amorphous In-Ga-Zn oxide (In:Ga:Zn = 1:3:6), Zn atom (neighbours O at 1.88, 1.90 and 1.93 Å; nearest metal Zn at 2.84 Å; 2.27 Å from the defect) at an O vacancy (charge +2; the missing O was bonded to 1 Ga and 2 Zn; nearest metals Zn at 2.3 Å, Zn at 2.4 Å, Zn at 2.9 Å, Ga at 3.0 Å and Ga at 3.1 Å) by HSE06 ΔSCF on r2SCAN geometries (remark: not checked against measurements; a learned potential made the glass; includes a lasting rearrangement of the glass; without the cell's charged background, about 0.2 eV higher per unit of positive charge) → Zn 2p core-level binding energy shift relative to the Zn average in the defect-free film 0.74 eV
a-In-Zn-O (cation ratio In:Zn = 2:1), Zn atom (with a share of the trapped electrons; neighbours O at 1.97, 2.07 and 2.14 Å; nearest metal In at 2.60 Å; 1.72 Å from the defect) at an O vacancy (charge 0; the missing O was bonded to 1 In and 2 Zn; nearest metals Zn at 1.7 Å, In at 1.8 Å, Zn at 2.4 Å, In at 3.5 Å and In at 3.5 Å) by r2SCAN ΔSCF (remark: not checked against measurements; a learned potential made the glass; includes a lasting rearrangement of the glass) → Zn 2p core-level binding energy shift relative to the Zn average in the defect-free film 0.30 eV
amorphous HfO2 on amorphous In3GaZn2O8, Zn atom (bonded to 3 O at 1.97 to 2.15 Å and 1 Ga at 2.48 Å; 1.6 Å from the defect's centre; 1.3 Å into the amorphous In3GaZn2O8 from the interface) at an O vacancy (charge 0; 0.5 Å into the amorphous In3GaZn2O8 from the interface) in a stack by PBEsol ΔSCF on HSE06 geometries (remark: atoms' shifts narrowly missed their lab check; one small model of the interface) → Zn 2p binding energy shift relative to the average inside the defect-free amorphous In3GaZn2O8 0.05 eV, Zn 2p core-level shift in the initial-state approximation, relative to the average for atoms inside the amorphous In3GaZn2O8 in the absence of the defect 0.56 eV, final-state contribution to the Zn 2p core-level shift relative to the mean line inside defect-free amorphous In3GaZn2O8 -0.51 eV
a-In-Zn-O (cation ratio In:Zn = 1:3), Zn atom (neighbours O at 1.88, 1.93 and 1.94 Å; nearest metal Zn at 3.01 Å; 2.13 Å from the defect) at an O vacancy (charge +2; the missing O was bonded to 4 Zn; nearest metals Zn at 1.8 Å, Zn at 1.9 Å, Zn at 2.0 Å, Zn at 2.1 Å and Zn at 3.0 Å) by LAK ΔSCF on r2SCAN geometries (remark: not checked against measurements; a learned potential made the glass; without the cell's charged background, about 0.2 eV higher per unit of positive charge) → Zn 2p core-level binding energy shift relative to the Zn average in the defect-free film 0.89 eV
zinc-blende ZnS (F-43m), (Cl_S + H_i) complex, charge 0, atom: Zn with 1 H at 1.70 Å, 3 S at 2.33 to 2.48 Å and 1 Cl at 2.79 Å, 1.7 Å from the defect by r2SCAN ΔSCF (remark: such values missed their lab check, which had only other elements) → EB(Zn 2p) − EB(Zn 2p, perfect crystal) -0.14 eV, initial-state contribution to the Zn 2p core-level shift relative to the perfect crystal -0.20 eV, ΔEB(Zn 2p) due to final-state effects (vs. the pristine host) 0.06 eV
a-In-Zn-O (cation ratio In:Zn = 1:1), metal with a share of the trapped electrons at an O vacancy (charge 0) by HSE06 ΔSCF on r2SCAN geometries (remark: not checked against measurements; a learned potential made the glass; some sites may ionize in a larger cell; some sites include a lasting rearrangement of the glass) → Zn 2p XPS binding-energy shift from the element's average in the defect-free film (mean over 10 Zn-occupied sites) 0.16 eV, lowest Zn 2p chemical shift from the mean zinc binding energy in the defect-free film (10 sites where the atom is zinc) -0.21 eV, highest Zn 2p core-level shift among 10 Zn sites, relative to the mean Zn 2p binding energy of the defect-free film 0.50 eV, Zn 2p binding energy shift scatter (1σ, 10 sites where the selected atom is Zn) 0.23 eV
InGaZnO4 in the amorphous phase, metal atom (of those within 4 Å) whose 1s level changes most at an O vacancy (charge +2) by HSE06 ΔSCF on r2SCAN geometries (remark: not checked against measurements; a learned potential made the glass; without the cell's charged background, about 0.2 eV higher per unit of positive charge; some sites include a lasting rearrangement of the glass) → Zn 2p ⟨ΔEb⟩ over the 23 sites with bonds to 4 O (zero at the mean Zn binding energy of the film without defects) 0.38 eV
amorphous In-Zn oxide (In:Zn = 1:5), Zn atom (neighbours O at 1.96, 2.00, 2.02 and 2.02 Å; nearest metal Zn at 3.07 Å), defect-free, quenched sample 6 by LAK ΔSCF on r2SCAN geometries (remark: not checked against measurements; a learned potential made the glass) → Zn 2p core-level binding energy shift relative to the Zn average in the defect-free film -0.06 eV
amorphous Ga-Zn oxide (Ga:Zn = 1:5), Zn atom (neighbours O at 1.89, 1.90 and 1.91 Å; nearest metal Ga at 2.88 Å; 2.32 Å from the defect) at an O vacancy (charge +2; the missing O was bonded to 1 Ga and 3 Zn; nearest metals Zn at 2.3 Å, Zn at 2.4 Å, Zn at 2.5 Å, Ga at 3.1 Å and Zn at 3.4 Å) by LAK ΔSCF on r2SCAN geometries (remark: not checked against measurements; a learned potential made the glass; includes a lasting rearrangement of the glass; without the cell's charged background, about 0.2 eV higher per unit of positive charge) → Zn 2p core-level binding energy shift relative to the Zn average in the defect-free film 1.01 eV
a-InGaZnO (In:Ga:Zn = 4:1:1), Zn atom (neighbours O at 1.87, 1.94, 1.98 and 2.01 Å; nearest metal In at 3.05 Å; 2.19 Å from the defect) at an O vacancy (charge +2; the missing O was bonded to 2 In, 1 Ga and 1 Zn; nearest metals Zn at 2.2 Å, Ga at 2.3 Å, In at 2.5 Å, In at 2.5 Å and Ga at 3.2 Å) by HSE06 ΔSCF on r2SCAN geometries (remark: not checked against measurements; a learned potential made the glass; includes a lasting rearrangement of the glass; without the cell's charged background, about 0.2 eV higher per unit of positive charge) → Zn 2p core-level binding energy shift relative to the Zn average in the defect-free film -0.08 eV
a-Ga-Zn-O (cation ratio Ga:Zn = 1:1), Zn atom (neighbours O at 1.94, 1.95 and 2.15 Å; H at 1.62 Å; nearest metal Zn at 2.78 Å; 1.62 Å from the defect) at an O vacancy with one H 2.2 Å away (charge -1; as H on metal; the missing O was bonded to 2 Ga and 2 Zn; the metals nearest to the vacant site are Ga at 1.4 Å, Ga at 1.6 Å, Zn at 2.1 Å, Zn at 2.6 Å and Zn at 2.7 Å) by HSE06 ΔSCF on r2SCAN geometries (remark: not checked against measurements; a learned potential made the glass; metals trap two of the electrons; without the cell's charged background, about 0.2 eV higher per unit of positive charge) → Zn 2p core-level binding energy shift relative to the Zn average in the defect-free film -0.22 eV
wurtzite ZnO (P63mc), Cu on Zn's site next to interstitial Li, charge 0, atom: Zn with 4 O at 1.93 to 2.06 Å and 1 Cu at 2.42 Å, 2.4 Å from the defect by HSE06 ΔSCF on r2SCAN geometries (remark: such values missed their lab check, which had only other elements) → EB(Zn 2p) − EB(Zn 2p, perfect crystal) 0.18 eV
a-Ga-Zn-O (cation ratio Ga:Zn = 1:2), Zn atom (with a share of the trapped electrons; neighbours O at 1.98, 2.04 and 2.14 Å; nearest metal Ga at 2.43 Å; 1.54 Å from the defect) at an O vacancy holding one H (charge -1; as H on metal; the missing O was bonded to 1 Ga and 2 Zn; nearest metals Zn at 1.5 Å, Ga at 1.6 Å, Zn at 1.9 Å, Ga at 3.2 Å and Zn at 3.2 Å) by LAK ΔSCF on r2SCAN geometries (remark: not checked against measurements; a learned potential made the glass; metals trap two of the electrons, and in HSE06 such forms are almost never as stable as charge +1; without the cell's charged background, about 0.2 eV higher per unit of positive charge) → Zn 2p core-level binding energy shift relative to the Zn average in the defect-free film -0.30 eV
a-InGaZnO (In:Ga:Zn = 1:2:1), Zn atom (neighbours O at 1.98, 2.01, 2.10 and 2.38 Å; H at 1.78 Å; nearest metal Ga at 3.11 Å; 1.78 Å from the defect) at an O vacancy with one H 2.3 Å away (charge -1; as H on metal; the missing O was bonded to 1 In, 2 Ga and 1 Zn; the metals nearest to the vacant site are Ga at 1.6 Å, In at 1.7 Å, Ga at 2.5 Å, Zn at 2.6 Å and In at 3.7 Å) by HSE06 ΔSCF on r2SCAN geometries (remark: not checked against measurements; a learned potential made the glass; metals trap two of the electrons, and in HSE06 such forms are almost never as stable as charge +1; without the cell's charged background, about 0.2 eV higher per unit of positive charge) → Zn 2p core-level binding energy shift relative to the Zn average in the defect-free film 0.19 eV
a-Ga-Zn-O (cation ratio Ga:Zn = 2:1), Zn atom (neighbours O at 1.87, 1.91, 1.94 and 2.14 Å; nearest metal Ga at 2.76 Å), defect-free, quenched sample 4 by r2SCAN ΔSCF (remark: not checked against measurements; a learned potential made the glass) → Zn 2p core-level binding energy shift relative to the Zn average in the defect-free film 0.25 eV
a-InGaZnO (In:Ga:Zn = 5:1:6), Zn atom (neighbours O at 1.94, 2.00 and 2.01 Å; H at 1.66 Å; nearest metal Zn at 2.95 Å; 1.66 Å from the defect) at interstitial H (charge -1; as H on metal; nearest metals Zn at 1.7 Å, Zn at 1.8 Å, Zn at 2.9 Å, Zn at 2.9 Å and In at 3.1 Å) by HSE06 ΔSCF on r2SCAN geometries (remark: not checked against measurements; a learned potential made the glass; usually not the lowest form at this charge; without the cell's charged background, about 0.2 eV higher per unit of positive charge) → Zn 2p core-level binding energy shift relative to the Zn average in the defect-free film -0.07 eV
amorphous In-Ga-Zn oxide (In:Ga:Zn = 1:4:1), Zn atom (with a share of the trapped electrons; neighbours O at 1.96 and 2.06 Å; H at 2.23 Å; nearest metal Ga at 2.41 Å; 1.56 Å from the defect) at an O vacancy holding one H (charge -1; as H on metal; the missing O was bonded to 2 Ga and 1 Zn; nearest metals Zn at 1.6 Å, Ga at 1.7 Å, Ga at 1.9 Å, Ga at 3.2 Å and Ga at 3.2 Å) by HSE06 ΔSCF on r2SCAN geometries (remark: not checked against measurements; a learned potential made the glass; metals trap two of the electrons, and in HSE06 such forms are almost never as stable as charge +1; without the cell's charged background, about 0.2 eV higher per unit of positive charge) → Zn 2p core-level binding energy shift relative to the Zn average in the defect-free film 0.39 eV
a-InGaZnO (In:Ga:Zn = 3:1:2), nearest metal to an H on metal at interstitial H (charge -1) by r2SCAN ΔSCF (remark: not checked against measurements; a learned potential made the glass; without the cell's charged background, about 0.2 eV higher per unit of positive charge; some sites aren't minima in HSE06; some sites include a lasting rearrangement of the glass; most sites probably have a lower form) → mean Zn 2p binding-energy shift of the 6 sites coordinated by 3 O and 1 H, referenced to the mean for Zn in the defect-free film 0.01 eV, mean Zn 2p binding-energy shift of the 7 sites coordinated by 4 O and 1 H, referenced to the mean for Zn in the defect-free film 0.09 eV
a-InGaZnO (In:Ga:Zn = 2:1:3), Zn atom (neighbours O at 1.92, 1.92 and 2.03 Å; H at 1.70 Å; nearest metal Ga at 2.96 Å; 1.7 Å from the defect) at an O vacancy holding one H (charge -1; as H on metal; the missing O was bonded to 2 In and 2 Zn; nearest metals Zn at 1.8 Å, Zn at 1.9 Å, In at 2.4 Å, In at 3.1 Å and Zn at 3.5 Å) by LAK ΔSCF on r2SCAN geometries (remark: not checked against measurements; a learned potential made the glass; the structure isn't a minimum in HSE06; it may ionize in a larger cell; metals trap two of the electrons, and in HSE06 such forms are almost never as stable as charge +1; without the cell's charged background, about 0.2 eV higher per unit of positive charge) → Zn 2p core-level binding energy shift relative to the Zn average in the defect-free film 0.26 eV
a-Ga-Zn-O (cation ratio Ga:Zn = 5:1), Zn atom (with a share of the trapped electrons; neighbours O at 1.94, 2.05 and 2.31 Å; nearest metal Ga at 2.49 Å; 3.03 Å from the defect) at interstitial H (charge -1; as a hydroxyl; nearest metals Ga at 2.4 Å, Ga at 2.5 Å, Ga at 2.5 Å, Ga at 2.6 Å and Zn at 2.6 Å) by HSE06 ΔSCF on r2SCAN geometries (remark: not checked against measurements; a learned potential made the glass; metals trap two of the electrons; includes a lasting rearrangement of the glass; without the cell's charged background, about 0.2 eV higher per unit of positive charge) → Zn 2p core-level binding energy shift relative to the Zn average in the defect-free film -0.09 eV
amorphous SiO2 on amorphous InGaZnO4, Zn atom (bonded to 4 O at 1.92 to 2.19 Å; 3.3 Å from the defect's centre; 6.2 Å into the amorphous InGaZnO4 from the interface) at an O vacancy with added 2 H (charge +4; 6.0 Å into the amorphous InGaZnO4 from the interface) in a stack by PBEsol ΔSCF on HSE06 geometries (remark: atoms' shifts narrowly missed their lab check; one small model of the interface; includes a wider rearrangement of the stack; an unsure alignment; the passivant doesn't stay bonded at the defect) → defect-induced shift in the Zn 2p binding energy of the same atom 0.98 eV, initial-state component of the Zn 2p CLS vs. the same atom in the defect-free cell 1.02 eV, core-hole screening contribution to the Zn 2p shift with respect to the same atom in the absence of the defect -0.04 eV
a-In-Zn-O (cation ratio In:Zn = 1:2), Zn atom (with a share of the trapped electrons; neighbours O at 1.99, 2.03 and 2.13 Å; nearest metal Zn at 2.67 Å; 1.44 Å from the defect) at an O vacancy (charge 0; the missing O was bonded to 4 Zn; nearest metals Zn at 1.4 Å, Zn at 1.6 Å, Zn at 1.7 Å, Zn at 2.3 Å and Zn at 3.1 Å) by HSE06 ΔSCF on r2SCAN geometries (remark: not checked against measurements; a learned potential made the glass) → Zn 2p core-level binding energy shift relative to the Zn average in the defect-free film 0.09 eV
a-InGaZnO (In:Ga:Zn = 5:1:3), metal atom (of those within 4 Å) whose 1s level changes most at interstitial H (charge +1) by LAK ΔSCF on r2SCAN geometries (remark: not checked against measurements; a learned potential made the glass; without the cell's charged background, about 0.2 eV higher per unit of positive charge; some sites aren't minima in HSE06; some sites include a lasting rearrangement of the glass) → lowest Zn 2p chemical shift from the mean zinc binding energy in the defect-free film (8 sites where the atom is zinc) -0.19 eV, highest Zn 2p core-level shift among 8 Zn sites, relative to the mean Zn 2p binding energy of the defect-free film 0.32 eV
a-HfO2-coated a-InGa3Zn2O8, Zn atom (bonded to 4 O at 1.94 to 2.09 Å; 4.7 Å from the defect's centre; 0.5 Å into the amorphous InGa3Zn2O8 from the interface) at an O vacancy with added H (charge +3; 4.2 Å into the amorphous InGa3Zn2O8 from the interface) in a stack by HSE06 ΔSCF (remark: atoms' shifts narrowly missed their lab check; one small model of the interface; includes a wider rearrangement of the stack; atoms move off their sites; the passivant doesn't stay bonded at the defect) → Zn 2p binding energy shift relative to the average inside the defect-free amorphous InGa3Zn2O8 0.35 eV
amorphous In-Ga-Zn oxide (In:Ga:Zn = 1:1:2), Zn atom (neighbours O at 1.83, 1.93 and 2.02 Å; nearest metal In at 3.19 Å; 2.32 Å from the defect) at an O vacancy (charge +2; the missing O was bonded to 2 In and 2 Zn; nearest metals Zn at 2.3 Å, In at 2.3 Å, In at 2.3 Å, Zn at 2.8 Å and Zn at 3.2 Å) by HSE06 ΔSCF on r2SCAN geometries (remark: not checked against measurements; a learned potential made the glass; without the cell's charged background, about 0.2 eV higher per unit of positive charge) → Zn 2p core-level binding energy shift relative to the Zn average in the defect-free film 0.93 eV
a-In-Zn-O (cation ratio In:Zn = 5:1), Zn atom (neighbours O at 1.89, 1.98 and 2.02 Å; H at 1.69 Å; nearest metal In at 2.88 Å; 1.69 Å from the defect) at interstitial H (charge -1; as H on metal; nearest metals Zn at 1.7 Å, In at 2.0 Å, Zn at 2.5 Å, Zn at 3.2 Å and In at 3.3 Å) by r2SCAN ΔSCF (remark: not checked against measurements; a learned potential made the glass; usually not the lowest form at this charge; without the cell's charged background, about 0.2 eV higher per unit of positive charge) → Zn 2p core-level binding energy shift relative to the Zn average in the defect-free film -0.21 eV
zinc-blende GaP (F-43m), N on P's site next to Zn on Ga's site, charge -1, atom: Zn with 1 N at 2.13 Å and 3 P at 2.41 Å, part of the defect by HSE06 ΔSCF on r2SCAN geometries (remark: such values missed their lab check, which had only other elements; one k-point can split like atoms by about 0.3 eV) → ΔEB(Zn 2p) relative to Zn_Ga (q = -1) 0.15 eV
a-InGaZnO (In:Ga:Zn = 3:2:1), Zn atom (neighbours O at 1.97, 1.99 and 2.00 Å; H at 1.71 Å; nearest metal Ga at 3.06 Å; 1.71 Å from the defect) at interstitial H (charge -1; as H on metal; nearest metals Zn at 1.7 Å, In at 1.8 Å, In at 2.6 Å, In at 3.3 Å and Ga at 3.7 Å) by LAK ΔSCF on r2SCAN geometries (remark: not checked against measurements; a learned potential made the glass; usually not the lowest form at this charge; without the cell's charged background, about 0.2 eV higher per unit of positive charge) → Zn 2p core-level binding energy shift relative to the Zn average in the defect-free film 0.24 eV
zinc-blende ZnSe, H_i, charge +1, atom: Zn with 3 Se at 2.37 Å, 2.1 Å from the defect by r2SCAN ΔSCF (remark: such values missed their lab check, which had only other elements) → EB(Zn 2p) − EB(Zn 2p, perfect crystal) 0.96 eV, initial-state contribution to the Zn 2p core-level shift relative to the perfect crystal 1.02 eV, ΔEB(Zn 2p) due to final-state effects (vs. the pristine host) -0.06 eV
a-Al2O3-coated a-In3GaZn2O8, Zn atom (bonded to 2 O at 1.93 to 1.96 Å, 1 Zn at 2.57 Å and 1 Al at 2.64 Å; 1.7 Å from the defect's centre; 0.7 Å into the amorphous In3GaZn2O8 from the interface) at an O vacancy (charge 0; 0.4 Å into the amorphous Al2O3 from the interface) in a stack by r2SCAN ΔSCF on HSE06 geometries (remark: atoms' shifts narrowly missed their lab check; one small model of the interface) → defect-induced shift in the Zn 2p binding energy of the same atom 0.04 eV
a-InGaZnO (In:Ga:Zn = 2:1:2), Zn atom (neighbours O at 1.97, 1.98, 2.09 and 2.39 Å; H at 1.70 Å; nearest metal In at 3.07 Å; 1.7 Å from the defect) at interstitial H (charge -1; as H on metal; nearest metals Zn at 1.7 Å, Zn at 1.8 Å, In at 3.0 Å, Ga at 3.0 Å and In at 3.2 Å) by LAK ΔSCF on r2SCAN geometries (remark: not checked against measurements; a learned potential made the glass; usually not the lowest form at this charge; without the cell's charged background, about 0.2 eV higher per unit of positive charge) → Zn 2p core-level binding energy shift relative to the Zn average in the defect-free film -0.30 eV